According to r²SCAN+rVV10, a single Ni adatom on Al(111) has a nearest Al neighbor distance at the minimum-energy binding site of 2.22 Å, a z_ad − z_top(clean) at the lowest-energy site of 1.37 Å, an adatom spin moment magnitude (Hirshfeld) at the preferred adsorption site of 0.00 Bohr magnetons and a hcp-hollow energy minus fcc-hollow energy of -0.017 eV.